Formula, Symmetry, Functional, Result
Hf2Mn12P7, P-6, DFT-r2SCAN, Hf 5d electron count per atom (filled states) 3.3; occupied Hf 5d band center relative to the Fermi level -3.37 eV; Mn 3d electron count per atom (filled states) 5.8; occupied Mn 3d band center relative to the Fermi level -2.60 eV; P 3p electron count per atom (filled states) 3.9; occupied P 3p band center relative to the Fermi level -5.27 eV
FeMg2O6Ta, R3, r²SCAN+U, bulk elastic modulus 179 GPa
BBa2Ir2Si2, C2/m, DFT-r2SCAN, EFG Vzz (B) -2.80 ×10²¹ V/m²; EFG asymmetry (B) 0.10; B quadrupolar coupling constant CQ (absolute value) 2.75 MHz; highest-frequency B NQR line 1.38 MHz
Li6Na2O6Pt, R-3, r²SCAN shifted to the HSE06 gap, static index of refraction (electronic only) 1.92; optical dielectric constant 3.69; RI at 589 nm 1.98; long-wavelength birefringence 0.097; birefringence value (Δn) at λ = 589 nm 0.115; Abbe value 22
Ce4Mg7Ge6, C2/m, DFT-r2SCAN, Ge 4p electron count per atom (filled states) 3.8; occupied Ge 4p band center relative to the Fermi level -2.29 eV
IrMg2Zn, Cmcm, DFT-r2SCAN, L* (CIELAB colour) 77; CIELAB red-green coordinate a* -2; CIELAB b* 3; CIELAB chroma C* 3
Mg2FeO3, Cm, DFT-HSE06, largest sphere-integrated Fe moment magnitude 3.46 Bohr magnetons
AsLa2Te, R-3m, r²SCAN+rVV10, N(EF) 0.44 per eV per atom
Au2IrLa4Rh, P2/m, DFT-r2SCAN, wavelength of the dip in reflectivity 430 nm; minimum reflectance of the dip 41 %
AlBiSr, Pnma, r²SCAN+rVV10, intensity reflection coefficient at 450 nm 50 %; intensity reflection coefficient at 550 nm 50 %; intensity reflection coefficient at 633 nm 47 %; intensity reflection coefficient at 650 nm 47 %
Rh6TaTi5, Immm, DFT-r2SCAN, magnetic moment 0.00 Bohr magnetons per atom
AuIrPtZn3Zr3, P-6, DFT-r2SCAN, mean atoms-in-molecules (AIM) basin volume for Zr 13.8 Å³; mean atoms-in-molecules (AIM) basin volume for Ir 24.4 Å³; mean atoms-in-molecules (AIM) basin volume for Pt 24.7 Å³; mean atoms-in-molecules (AIM) basin volume for Au 23.2 Å³; mean atoms-in-molecules (AIM) basin volume for Zn 14.6 Å³
AgAu4Ga3La2, P-4m2, DFT-r2SCAN, Fermi-level DOS projected onto La 5d orbitals (per eV per La atom) 0.89; Fermi-level DOS projected onto La 4f orbitals (per eV per La atom) 0.097; Fermi-level DOS projected onto Ag 4d orbitals (per eV per Ag atom) 0.070; Fermi-level DOS projected onto Au 5d orbitals (per eV per Au atom) 0.10; Fermi-level DOS projected onto Ga 4s orbitals (per eV per Ga atom) 0.041; Fermi-level DOS projected onto Ga 4p orbitals (per eV per Ga atom) 0.61
Zr4CoNi3, Pmm2, DFT-r2SCAN, average volume per atom 16.4 Å³ per atom
InS2Sn, P-1, r²SCAN+rVV10, avg. Bader charge (In) 1.02 e; avg. Bader charge (Sn) 0.97 e; avg. Bader charge (S) -1.00 e
Cr5P3, I4/mcm, DFT-r2SCAN, Fermi-level DOS projected onto Cr 3d orbitals (per eV per Cr atom) 0.96; Fermi-level DOS projected onto P 3p orbitals (per eV per P atom) 0.15
GaMg2N4Nb, Pmn2_1, DFT-r2SCAN, N 2p electron count per atom (filled states) 4.5; centroid of the occupied N 2p PDOS (E_VBM = 0) -1.78 eV
IrNi5, Cmmm, DFT-r2SCAN, intensity reflection coefficient at 450 nm 68 %; intensity reflection coefficient at 550 nm 67 %; intensity reflection coefficient at 633 nm 69 %; intensity reflection coefficient at 650 nm 70 %
FrCuPaS3, Cmcm, r²SCAN+rVV10, magnetic moment 0.00 Bohr magnetons per atom
Mg2Rh3Sn, Cmmm, DFT-r2SCAN, width of the hyperbolic frequency range 0.00 eV; mean imaginary dielectric constant ε₂ due to interband transitions at wavelengths of 800 to 2500 nm 25
CuGaSe4Si, I-4, DFT-HSE06, calculated band-gap energy 2.64 eV
GaI3InNa, P2_1/m, r²SCAN+rVV10, distance between nearest gallium atoms 2.79 angstrom; Ga–I nearest-neighbor distance 2.83 angstrom; Na–I nearest-neighbor distance 3.10 angstrom; In–Ga nearest-neighbor distance 3.29 angstrom
Ga5In2, C2/m, DFT-r2SCAN, σ_abs/V for a small spherical nanoparticle in water at λ = 400–700 nm 5.1 μm²/μm³; σ_abs/V for a small spherical nanoparticle in water at λ = 700–1350 nm 1.6 μm²/μm³
CaAuSi2, P21/m, DFT-r2SCAN, C44 45.0 GPa; C55 42.0 GPa; C66 46.4 GPa; C15 -9.4 GPa; C25 8.8 GPa; C35 -11.0 GPa